Calculated properties

We ran r2SCAN meta-GGA on orthorhombic Ti2ZrSb (space group Cmcm, No. 63) and found that its smallest commensurate supercell area on ZnO(0001) with strain ≤ 2% is 118 Å² and its ε_misfit on ZnO(0001) (best simple lattice match) is 18.3 %.